{"formula": "Ca15CuO16", "sg": "I-4m2", "xc": "the learned potential PET-OMATPES (at r²SCAN0's structures)", "E_f (MLIP) [eV atom⁻¹]": -2.651, "signed distance above the hull of other stoichiometries by a machine-learned interatomic potential [meV atom⁻¹]": 470, "pressure predicted by a machine-learning interatomic potential for the DFT-relaxed cell [GPa]": 2.2}